First-principles data

## tetragonal Sr$_{2}$CaBN$_{3}$ (space group P4/mmm), Si-for-B substitution, at the chemical potential limit most favorable to the defect
r²SCAN with HSE06 band edges results
remark: further charges may be stable
formation energy ΔE$_{f}$ with the Fermi level at the center of the bandgap: 2.67 eV